Simulation summary

Q: What does optB88-vdW give for CaIrPtO6 (space group P312)?
A: The net spin moment is 0.33 Bohr magnetons per atom.